DFT results

* a-InGaZnO4 (cooling rate 270 K/ps), O atom (bonded to 2 In and 1 Ga at 1.82 to 2.20 Å), defect-free, quenched sample 4: HSE06 on r2SCAN geometries (remark: such values missed their lab check; a learned potential made the glass; the sign means little, as η is near 1) quadrupole coupling C_Q of ¹⁷O 5.26 MHz